DFT results

| crystal | symmetry | theory | volume [Å^3/atom] |
|---|---|---|---|
| RhRu | No. 164 | DFT-LDA | 13.2 |